In experiments on unstrained BN (cubic), the static permittivity is 7.1 (polycrystal, 298 K, hot-pressed compact of crystallites, infrared reflectivity oscillator analysis).
Q: What does DFT (PBE) give for wurtzite boron nitride (under biaxial strain of +1.5% in the (0001) plane)?
A: The static dielectric constant κ is 7.0.